First-principles data

LaSc2NO2 in P-3m1, neutral La vacancy, 54-atom cell
functional: r2SCAN+SOC
density of states within about 0.4 eV of the Fermi energy: 0.243 states/eV per atom

RuV₂ in Cmcm, (0 0 1) face, film 4.2 angstroms in thickness
functional: DFT (PBEsol)
surface energy σ: 2.90 J/m^2

In₇P₅As₂ in I4̄m2, Ge_In center (site 2 of 4), substituted fraction x = 1/14
functional: r2SCAN+SOC
remark: doubtful: it includes the strain energy of another functional's geometry
ΔE_sub: 1.39 eV

Al₂WV₃C₂ in P3m1
functional: r2SCAN+SOC
density of states within about 0.4 eV of the Fermi energy: 0.548 states/eV per atom

YSrO₄ in C2/m
functional: hybrid DFT (HSE06)
remark: doubtful: it relaxed to a cell whose proportions differ from the given one's by over 8%
computed bandgap energy: 0.00 eV

Os₂YSi₂ in I4/mmm
functional: r2SCAN+SOC
density of states within about 0.4 eV of the Fermi energy: 0.528 states/eV per atom

Mo₂Ba₄SO₇ in C2/m
functional: SOGGA
computed bandgap energy: 0.00 eV

Cu3Ge in P63/mmc
functional: DFT (PBEsol)
density of states within about 0.2 eV of the Fermi energy: 0.279 states/eV per atom

CdCu₂GeSe₂Te₂ in C2, Si_Ge center, substituted fraction x = 1/4
functional: r2SCAN+rVV10
ΔE_sub: -0.23 eV

GaMn₃C in R3̄m, Hg_Ga center, substituted fraction x = 1/7
functional: DFT (PBEsol)
density of states within about 0.4 eV of the Fermi energy: 0.902 states/eV per atom
DOS spin polarization near E_F: -23.98 %
M_tot per cell: 29.15 μB
largest atomic spin magnetic moment: 1.532 μB

K2BC3N3 in Fdd2, (010) surface, 13.3 Å film
functional: hybrid DFT (HSE06)
CBM depth below vacuum: 0.95 eV

GaZn₂CuTe₄ in I4̄2m, As_Te center, substituted fraction x = 1/20
functional: DFT (PBEsol)
remark: doubtful
ΔE_sub: 0.67 eV